* Cl solute at the Σ5(210)[001] STGB in fcc Ir, substituting for Ir 0.8 Å from the boundary plane, one solute atom per 0.83 nm²: r2SCAN (remark: this method missed its lab check) segregation energy from a substitutional site in bulk Ir (negative if bound) -1.84 eV